{"formula": "Ni₂PtAgCu₄", "sg": "Pmm2", "xc": "DFT (LDA)", "remark": "doubtful: it includes the strain energy of another functional's geometry", "excess enthalpy over a mechanical mixture of Pmm2 Ni₃AgCu₄ and Pmm2 Pt₃AgCu₄ [meV atom⁻¹]": -20.23}